Computed values

Be2Al2O5 [C2221], interstitial Cu / r2SCAN, against HSE06's band edges / defect's donor level, below the conduction-band bottom: 1.72 eV / defect's acceptor level, above the valence-band top: 6.29 eV / defect's deepest level, from the nearer band edge: 3.01 eV
BaLa6O4(PO4)4 [No. 2] / HSE06, of the electrons alone, at long wavelengths / refractive index: 1.798 / birefringence: 0.052